Simulation summary

PBEsol on rescaled r²SCAN geometries predicts that a free-standing 0.87 nm thick (111) film of TiSi2 in Fddd (with a the shortest axis and c the longest, 14 atomic layers, both faces Si-terminated and cut 0.28 Å above the next Si layer, with 4.4 H atoms/nm² adsorbed in an ordered layer on the top face) has a density of states at the Fermi energy per conductor atom of 0.417 states/(eV atom). r²SCAN+rVV10//rev-vdW-DF2 gives MoHCp(CO)3 adsorbed on Mo(110) precovered with 9.1 CO per nm² (slab cell with a surface area of 1.75 nm²) (remark: the same calculation in rev-vdW-DF2 missed its lab check on clean surfaces) a binding energy to the surface (negative if bound) of -4.59 eV. HSE06 hybrid DFT predicts that the tantalum–zirconium complex (Ta_Hf–Zr_Hf) in orthorhombic HfO2 (hafnium oxide) in Pca21 (charge -1, spin 1, about C1 symmetry, nucleus: O with 2 Hf at 2.08 to 2.09 Å and 1 Ta at 2.12 Å, 2.12 Å from the atom with the most spin) (remark: the electron may be partly the host's own) has a principal component of A(¹⁷O) with the smallest absolute value of 1.69 MHz, a ¹⁷O HFC principal value A_ii (second largest in magnitude) of 3.38 MHz, a ¹⁷O principal hyperfine coupling constant (largest in magnitude) of 6.23 MHz and a core spin-polarisation contribution to A_iso(¹⁷O) of 0.42 MHz. r2SCAN meta-GGA predicts that an O atom (bonded to 1 In and 2 Ga; 2.94 Å from the defect) at an O vacancy (charge +2; the missing O was bonded to 3 Ga; nearest metals Ga at 1.6 Å, Ga at 2.4 Å, Ga at 3.1 Å, In at 3.3 Å and Ga at 3.6 Å) in amorphous In-Ga-O with In:Ga = 1:5 (remark: not checked against measurements; a learned potential made the glass; includes a lasting rearrangement of the glass; without the cell's charged background, about 0.2 eV higher per unit of positive charge; with the core hole its sign may differ) has an initial-state contribution to the O 1s binding energy shift from the average over O atoms in the defect-free film of -0.17 eV and a ΔE_B(O 1s, initial state) with respect to the same site in the defect-free cell of -0.42 eV. HSE06 hybrid DFT gives interstitial Mo in alpha-Al2O3 in R-3c (charge +2, spin 1, about S6 symmetry, nucleus: Al with 6 O at 1.82 to 2.00 Å, 3.71 Å from the atom with the most spin, mean of 6 alike) (remark: the isotropic part lacks core polarization) a ²⁷Al isotropic hyperfine coupling constant of 3.44 MHz and a ²⁷Al dipolar hyperfine coupling b (A_∥ = a_iso + 2b) of 0.57 MHz. r²SCAN on HSE06 geometries predicts that Mg on B's site next to interstitial H in h-BN in P63/mmc (at the measured lattice, charge +1, spin 1/2, about C1 symmetry, nucleus: N with 2 B at 1.41 to 1.42 Å and 1 Mg at 1.96 Å, 2.69 Å from the atom with the most spin) has an e²Qq/h (¹⁴N) of -1.24 MHz and a Voronoi spin population of the atom of 0.242 electrons. HSE06 hybrid DFT predicts that the carbon–vacancy complex (C_O–V_O) in beta-gallium oxide (charge -1, spin 1/2, on the O site with 3 Ga at a mean 1.91 Å and the O site with 4 Ga at a mean 2.01 Å, about Cs symmetry, nucleus: O with 3 Ga at 1.83 to 1.95 Å, 4.31 Å from the atom with the most spin) (remark: this charge is never the stable one) has a p contribution to the site's PAW-sphere spin magnetisation of 0.003 electrons. ωB97M-V//ωB97X-D3(BJ) predicts that gaseous PMe(tBu) (name: (tert-butyl)(methyl)phosphorus) (remark: not checked against measurements) has an adiabatic electron affinity EA_ad of 0.82 eV.